crystal & space group & system & method & calculated min. direct gap [eV] \\
\hline
beryllium diphosphide & P2$_1$/c & pressure: 2.5 GPa & mBJ & 1.722 \\